Calculations on the (010) surface of Ti2IrCo2Al [Amm2] (3.8 Å film) with PET-OMat-S (machine-learned potential) yield a surface energy γ of 1.91 J/m^2.
With DFT (r2SCAN), we obtain for trigonal Zn₄S₃Se (112̄0) [P3m1, #156] (thickness t = 9.6 Å) an ionization potential (IP) of 6.20 eV.
With PBEsol0, we obtain for Ta substituting for Zr in Cs2ZrI6 [Fm-3m] (1 in 4) a total spin moment ms of the cell of 1 Bohr magnetons and a largest on-site spin moment of 0.727 Bohr magnetons.
Calculations on neutral interstitial Y in rock-salt yttrium monoarsenide (periodic cell with 32 atoms) with DFT-PBEsol yield a maximum displacement of a host atom from its unrelaxed position of 0.408 Å.
Calculations on orthorhombic HfTi₂N₃ (001) [Immm, #71] (thickness t = 9.2 Å) with DFT-PBE yield an electron work function of 3.24 eV.
With DFT-PBE, we obtain for a Ta dopant on a Ti site (site 1 of 4) in monoclinic Ti₂SiGe [P2₁/m, #11] (on 1 of 16 sublattice sites) a N(E) within ~0.4 eV of EF of 0.451 states/eV per atom.
With DFT-PBE, we obtain for tetragonal tungsten hemiboride (101) [I4/mcm, #140] (thickness t = 7.3 Å) a N(E) within ~0.2 eV of EF of 0.583 states/eV per atom.
With rSCAN, we obtain for orthorhombic barium monosilicide (001) [Cmcm, #63] (thickness t = 10.2 Å) a DOS at the Fermi level of 0.520 states/eV per atom.